- α-aluminium oxide in #167, arsenic on the aluminum site, charge +2, no free-carrier scattering, averaged over directions: HSE06 (partly with r2SCAN force constants) + T-matrix and Boltzmann transport (remark: the same calculation in r2SCAN missed its lab check on dopants that give free carriers; the defect's scattering is probably a little low) lattice thermal conductivity κL (300 K, 1e17 defects/cm³) 37.3 W/m·K, lattice component of the thermal conductivity at room temperature with 1 × 10¹⁸ defects per cm³ 37.2 W/m·K, κph (T = 300 K, n_def = 1 × 10¹⁹ cm⁻³) 36.5 W/m·K, κph (T = 300 K, N_def = 1 × 10²⁰ cm⁻³) 31.2 W/m·K, phonon thermal conductivity at room temperature and a defect density of 1 × 10²¹ cm⁻³ 18.5 W/m·K
- amorphous HfO2 on amorphous In2O3, O atom (bonded to 4 In at 2.07 to 2.23 Å; 6.7 Å into the amorphous In2O3 from the interface) in a stack: HSE06 ΔSCF (remark: atoms' shifts narrowly missed their lab check; one small model of the interface) O 1s binding energy shift relative to the average inside the amorphous In2O3 0.33 eV
- wurtzite AlN with 8.33% Y on the cation sublattice, the Y atoms filling neighboring basal planes in turn, stress-free, Al44Y4N48 cell: hybrid DFT (HSE06) (remark: the same calculation in r2SCAN+rVV10 missed its lab check) thickness-mode electromechanical coupling coefficient kt² 8.0 %
- freestanding (001)-oriented HfO2 thin film 6 cation layers thick, cut from the ferroelectric orthorhombic Pca2_1 phase, polar axis c, with 3 H2O taken up on each face and 1 × (H⁺ taken off on the positive face and H⁺ added on the negative face) per 26 Å² cell: HSE06 on r2SCAN+rVV10 geometries (remark: not checked against measurements; some molecules are loosely bound and turn easily; sensitive to the arrangement of H; the k-mesh can miss a band edge) depth of the bulk conduction band minimum below the vacuum level of the positive polar face 1.03 eV, E_vac − E_CBM(bulk) at the negative polar face -0.22 eV
- Al(Me-amd)(CH3)2 adsorbed on Al-terminated RuAl(100), Me-amd: N,N'-dimethylacetamidinate: detailed balance with unit sticking on rev-vdW-DF2 (remark: this method missed its lab check on binding energies) base-10 logarithm of the desorption rate constant in s⁻¹ at 200 °C 3.2, base-10 logarithm of the desorption rate constant in s⁻¹ at 300 °C 6.6, base-10 logarithm of the desorption rate constant in s⁻¹ at 400 °C 9.0
- Si on Hf's site in a stack of amorphous HfO2 between Ru(0001) electrodes, 3.0 Å from the electrode's outer plane at interface 1, at a site bonded to 5 O + 3 Ru, 10.5×10¹³ per cm²: LAK (remark: one site in one model; includes another atom's leaving its site; includes a wider rearrangement of the stack; only its sign was checked against measurements) Δφbn (positive if EWF rises) -0.72 eV
- gas-phase reaction [InCl2(OMe)]2 → 2 InCl2(OMe): a collision-limit estimate on CCSD(T)//PBE0-D3(BJ) (remark: not checked against measurements) common logarithm of an upper bound on the high-pressure-limit rate constant in s⁻¹ at 200 °C -6.5, common logarithm of an upper bound on the high-pressure-limit rate constant in s⁻¹ at 300 °C -1.8, common logarithm of an upper bound on the high-pressure-limit rate constant in s⁻¹ at 400 °C 1.5
- step in which adsorbed TaF5 and adsorbed SiH3 react to give adsorbed TaF4 and adsorbed SiH3F on Si-terminated TaSi2(10-12): optB88-vdW//rev-vdW-DF2 (remark: the same calculation in rev-vdW-DF2 missed its lab check; the saddle is only one stage's, and another may be higher; DFT didn't follow the whole path) Ea relative to separately adsorbed reactants 0.78 eV
- the gas-phase dissociative electron attachment e⁻ + Si(SiH3)Cl → SiCl⁻ + SiH3: ωB97M-V//ωB97X-D3(BJ) (remark: not checked against measurements) thermochemical threshold at 0 K 1.36 eV
- the reaction Ir(MeCp)(chd)* → Ir(cyclo[CH2CHCHCHCHCH])(MeCp)* + H* on Ir(211), chd: 1,3-cyclohexadiene: rev-vdW-DF2 (remark: this method puts whole depositions too far uphill; a pose with a barely broken bond is lower) ΔE_rxn (species adsorbed separately) -1.24 eV
- isolated neutral Be–Hg atom pair, lowest electronic state found, spin-unrestricted: scalar-relativistic CCSD(T) (remark: unlike r2SCAN's) twice the total spin projection (2S_z) at 1.5 Å 0.00
- the reaction CH2NH* → CHNH* + H* on Si-terminated C49-TiSi2(021) (axes a < c < b): r2SCAN+rVV10//rev-vdW-DF2 (remark: the same calculation in rev-vdW-DF2 missed its lab check; the surface itself rearranges) barrier height from the adsorbed reactant to the transition state 0.87 eV
- HF attack on a GeF3-OSiH3 cluster representing oxidized SiGe with Ge–O bond rupture in aqueous medium, 3 further explicit waters, etchant at 1 mol/L, associative path: LC-ωPBE-D3(BJ)/SMD//B3LYP-D4 (remark: this method missed its lab check; the change with temperature is unreliable) per-bond log10 TST rate (rate in s⁻¹) for 1 M etchant at T = 80 °C 6.0
- amorphous InGaZnO4, O atom (bonded to 1 In, 1 Ga and 2 Zn; 2.98 Å from the defect) at an O vacancy holding one H (charge +1; as H on metal; the missing O was bonded to 2 Ga and 1 Zn; nearest metals Ga at 1.8 Å, Zn at 2.0 Å, Ga at 2.8 Å, In at 2.9 Å and In at 3.4 Å): DFT (r2SCAN) (remark: such values missed their lab check; a learned potential made the glass; includes a lasting rearrangement of the glass) ¹⁷O QCC (C_Q) -3.43 MHz, asymmetry parameter η of the electric field gradient tensor 0.34
- reaction AlH2(N(CH3)3)* → AlH(N(CH3)3)* + H* on Al-terminated θ-CuAl2(001): RPBE//rev-vdW-DF2 (remark: the surface itself rearranges) barrier height from the adsorbed reactant to the transition state 0.53 eV
- a-HfO2/a-SiO2 stack, O atom (bonded to 3 Hf at 2.08 to 2.13 Å; 2.1 Å from the defect's centre; 5.2 Å into the amorphous HfO2 from the interface) at an O vacancy (charge +2; 5.5 Å into the amorphous HfO2 from the interface) in a stack: hybrid DFT (HSE06) (remark: one small model of the interface) IAO partial charge on O in the ground state -0.79 e